First-principles data

PBEsol on HSE06 bands with spin–orbit coupling predicts that MgAl₂GeN₄ (I4̄2m) (+3% biaxial strain in the (100) plane) has an electron mobility at 300 K (mean over directions) of 911.8 cm²/(V s), an electron mobility at 300 K (in the strained plane, on average) of 896.2 cm²/(V s), an electron mobility at 300 K (normal to the strained plane) of 943.1 cm²/(V s), a hole mobility at 300 K (mean over directions) of 60.64 cm²/(V s), a hole mobility at 300 K (in the strained plane, on average) of 39.04 cm²/(V s) and a hole mobility at 300 K (normal to the strained plane) of 103.8 cm²/(V s).

PET-OMat-S (machine-learned potential) predicts that HfRh₂Cu (P4/mmm) has an energy of formation of -0.67 eV per atom.